Calculated properties

Task: estimate the PET-MAD-S 1.6 (machine-learned potential) result for In₆O₁₂W (R3̄) (+1.5% biaxial strain in (112̄0), no Poisson relaxation).
Answer: energy relative to the unstrained cell 6.489 meV/atom and mean in-plane stress, positive in tension 5.434 GPa

Task: estimate the r2SCAN result for Mn₃Mo (Cmcm) (remark: doubtful: it includes the strain energy of another functional's geometry).
Answer: energy of formation 0.26 eV/atom